Formula, Symmetry, Case, Method, Remark, Result
HfSiO4, "I41/amd, No. 141", "Y on the Hf site, total magnetic moment 1 μB for q = 0 and 0 μB for q = -1", HISS, -, mass-weighted structural difference ΔQ = (Σ mi ΔR_i²)^½ between charge states 0 and -1 3.70 amu^½ Å; maximum atomic displacement between charge states 0 and -1 0.37 angstrom
O vacancy near the Al2O3/As-terminated In0.5Ga0.5As(001) interface, -, "5.2 Å inside the amorphous Al2O3 layer from interface 1, the top As-terminated (001) In0.5Ga0.5As face, 3 Al neighbours bonded", HSE06, one site in one model; one charge is only metastable; the glass itself may hold the carrier; this method missed its lab check; includes rebonding, "mass-weighted atomic displacement on charge capture or emission, ΔQ (+1/0) 12.8 amu^½ Å"
F_i near the a-Al2O3/a-InGaZn4O7 interface, -, "in amorphous Al2O3, 0.1 Å away from interface 1, relaxed coordination 1 × Al + 1 × Zn in charge state +1 and 2 × Al in charge state -1", HSE06, one site in one model; the glass itself may hold the carrier; includes a wider rearrangement of the stack; involves a charge at which the stack's own anions bond to each other; the defect moves or rebonds away from this site; not converged with the cell's size; this method missed its lab check; includes rebonding, "mass-weighted atomic displacement on charge capture or emission, ΔQ (+1/-1) 12.5 amu^½ Å"
GaN, -, "complex of a H interstitial defect and P on the N site, spin magnetic moments of 1 and 0 μB in charge states 0 and -1, respectively, metastable in charge state 0", r2SCAN, one charge is never the lowest (negative U), mass-weighted structural difference ΔQ = (Σ mi ΔR_i²)^½ between charge states 0 and -1 1.70 amu^½ Å; maximum atomic displacement between charge states 0 and -1 0.15 angstrom
cubic Y2O3, Ia-3, "Al on Y's site, on the Y site with 6 O neighbours at a mean 2.28 Å, net spin 2 μB at charge +2 and 1 μB at charge +1", HSE06, -, mass-weighted structural difference ΔQ = (Σ mi ΔR_i²)^½ between charge states +2 and +1 2.60 amu^½ Å; maximum atomic displacement between charge states +2 and +1 0.15 angstrom
zinc-blende SiGe, F-43m, "P on Si's site next to a vacancy of Si, an ordered alloy, net spin 1 μB at charge -2 and 0 μB at charge -3", HISS, the same atoms are lower as another defect, mass-weighted structural difference ΔQ = (Σ mi ΔR_i²)^½ between charge states -2 and -3 2.52 amu^½ Å; maximum atomic displacement between charge states -2 and -3 0.12 angstrom
zinc-blende GaP, F-43m, "Sb on Ga's site, net spin 0 μB at charge 0 and 1 μB at charge -1", r2SCAN, one charge would lose its carrier to a band, mass-weighted structural difference ΔQ = (Σ mi ΔR_i²)^½ between charge states 0 and -1 4.75 amu^½ Å; maximum atomic displacement between charge states 0 and -1 0.40 angstrom
HfO2, "Pca21, No. 29", "C on the O site, 3-fold Hf-coordinated O site, mean distance 2.10 Å, total magnetic moment 1 μB for q = +1 and 0 μB for q = 0, metastable configuration for q = +1", HISS, -, mass-weighted structural difference ΔQ = (Σ mi ΔR_i²)^½ between charge states +1 and 0 3.04 amu^½ Å; maximum atomic displacement between charge states +1 and 0 0.14 angstrom
hexagonal La2O3, "P-3m1, No. 164", "C on the La site, spin magnetic moments of 1 and 2 μB in charge states -2 and -3, respectively, metastable in charge state -2", HISS, one charge is never the lowest (negative U); the same atoms are lower as another defect, mass-weighted structural difference ΔQ = (Σ mi ΔR_i²)^½ between charge states -2 and -3 5.11 amu^½ Å; maximum atomic displacement between charge states -2 and -3 0.72 angstrom
InGaZnO4, P2/m, "N on O's site next to interstitial H, with its cations ordered, on the O site with 2 Ga + 2 Zn neighbours at a mean 2.03 Å, net spin 1 μB at charge +1 and 0 μB at charge 0, in a metastable form at charge +1", HSE06, one charge is never the lowest (negative U); the pair isn't bound at some charges, mass-weighted structural difference ΔQ = (Σ mi ΔR_i²)^½ between charge states +1 and 0 1.90 amu^½ Å; maximum atomic displacement between charge states +1 and 0 0.14 angstrom
α-quartz SiO2, -, "complex of an O monovacancy and C on the Si site, spin magnetic moments of 0 and 1 μB in charge states 0 and -1, respectively, metastable in charge state 0", HSE06, it has rearranged away from the named sites, mass-weighted structural difference ΔQ = (Σ mi ΔR_i²)^½ between charge states 0 and -1 3.04 amu^½ Å; maximum atomic displacement between charge states 0 and -1 0.32 angstrom
ordered Hf0.5Zr0.5O2, "Pc, No. 7", "N on the O site, 2Hf+2Zr-coordinated O site (mean 2.19 Å), net spin polarization 1 μB in the +6 charge state and 0 μB in the +5 charge state", HISS, it has rearranged away from the named sites; one charge is never the lowest (negative U); an unsure charge correction; a lower structure may be missing, mass-weighted structural difference ΔQ = (Σ mi ΔR_i²)^½ between charge states +6 and +5 3.69 amu^½ Å; maximum atomic displacement between charge states +6 and +5 0.18 angstrom